When Cd2SSe (No. 8) (Cm chemical order, 44% hetero-pairs) is calculated with GGA-PBE, the volume is 27.9 Å^3/atom.
When CsCoZn3F9 (No. 188) is calculated with PBE+U, the volume is 19.5 Å^3/atom.